Simulation summary

With MACE-MPA-0 (machine-learned potential), we obtain for Mn2GaAl2Ge (P4mm, tetragonal) (+1.6% biaxial strain in the (001) plane, other dimensions held) a ΔE vs. the undeformed cell of 4.347 meV/atom and a mean in-plane stress (negative in compression) of 2.792 GPa.
With DFT (PBEsol), we obtain for BeGeCTe (I2_12_12_1, orthorhombic) (-0.8% uniaxial strain along [100]) a ΔE vs. the undeformed cell of 0.329 meV/atom and a σ (uniaxial, tension positive) of -0.663 GPa.
Calculations on TiNbAlC (P-6m2) (+0.5% biaxial strain in the (0001) plane) with PET-MAD-S 1.6 (machine-learned potential) yield a ΔE vs. the undeformed cell of 0.634 meV/atom and a mean in-plane stress (negative in compression) of 1.445 GPa.
Calculations on WMoS3Se (P3m1, trigonal) (+4.5% shear strain between [1-100] and [11-20]) with PET-OMAD-S+D3(BJ) (machine-learned potential) yield a ΔE vs. the undeformed cell of 9.373 meV/atom and a shearing stress of 4.008 GPa.
Calculations on Ba2ZrTiO6 (P4/mmm, tetragonal) (+1% biaxial strain in the (110) plane) with rigid-ion Morse (force field) yield a ΔE vs. the undeformed cell of 2.834 meV/atom and a mean in-plane stress (negative in compression) of 3.229 GPa.
With PET-OMAD-S+D3(BJ) (machine-learned potential), we obtain for Ge2SiN4 (Cc, monoclinic) (+2.4% biaxial strain in the (001) plane) a ΔE vs. the undeformed cell of 16.09 meV/atom and a mean in-plane stress (negative in compression) of 9.889 GPa.
With DFT (PBEsol), we obtain for KLiTa2O6 (R3, rhombohedral) (+1.5% biaxial strain in the (0001) plane, other dimensions held) a ΔE vs. the undeformed cell of 2.419 meV/atom and a mean in-plane stress (negative in compression) of 2.864 GPa.
Calculations on Ti4CN3 (R-3m, rhombohedral) (-4.5% biaxial strain in the (0001) plane, other dimensions held) with GFN1-xTB (tight binding) yield a ΔE vs. the undeformed cell of 72.55 meV/atom and a mean in-plane stress (negative in compression) of -31.08 GPa.
Calculations on lead metaniobate (PbNb2O6) (R3, rhombohedral) (-1% biaxial strain in the (0001) plane) with DFT (PBE) yield a ΔE vs. the undeformed cell of 1.835 meV/atom and a mean in-plane stress (negative in compression) of -1.897 GPa.
With DFT (PBE), we obtain for LiH2OCl (Cmcm) (+0.75% biaxial strain in the (100) plane) a ΔE vs. the undeformed cell of 0.201 meV/atom and a mean in-plane stress (negative in compression) of 0.395 GPa.
With SevenNet-0 (machine-learned potential), we obtain for tetragonal tungsten trioxide (P4/nmm, tetragonal) (-3% biaxial strain in the (001) plane) a ΔE vs. the undeformed cell of 37.03 meV/atom and a mean in-plane stress (negative in compression) of -13.22 GPa.
Calculations on Ge2STe (Cm, monoclinic) (+2.4% uniaxial strain along [100]) with rev-vdW-DF2 yield a ΔE vs. the undeformed cell of 1.346 meV/atom and a σ (uniaxial, tension positive) of 0.682 GPa.